DFT results

Within DFT (PBEsol), Sn3Sb4 (No. 215) (under 2 GPa pressure) is found to have a density of states within about 0.2 eV of the Fermi level of 0.194 states/eV per atom.